Crystal; Functional; Shortest interatomic distance across the interface [Å]; Dipole potential step across the interface [eV]
film of I4/mmm Pt2Si(112) on F-43m CdTe(110); r2SCAN+rVV10; 2.69; 0.93